Computed values

When Si substituting for B in BaInBO3F2 in P-62c (1 in 6) is calculated with DFT (PBEsol), the energy of substitution is 1.37 eV.

We ran r2SCAN meta-GGA on a neutral S monovacancy in rubidium lanthanum sulfide RbLaS2 in #166 (28-atom cell) (remark: doubtful: the moment doesn't fit the electron count, so bands are partly filled on this k-mesh) and found that its cell spin magnetic moment is 1.098 μB and its largest single-site spin moment (m_max) is 0.042 μB.

When a neutral As monovacancy (site 5 of 5) in barium gallium arsenide Ba7Ga4As9 in #59 (40-atom cell, from the pure elements) is calculated with r2SCAN meta-GGA (remark: doubtful: it includes the strain energy of another functional's geometry), the formation enthalpy is 2.05 eV.

When TaMoN2 in P3m1 is calculated with DFT (PBEsol), the electronic density of states near the Fermi level (within about 0.2 eV) is 0.626 states/eV per atom, the avg. Fermi velocity v_F is 3.020 10⁵ m/s, the G_H is 53.81 GPa, the Young's modulus (Voigt–Reuss–Hill average) is 151.1 GPa, the elastic stiffness c11 is 342.7 GPa and the elastic stiffness c12 is 143.2 GPa.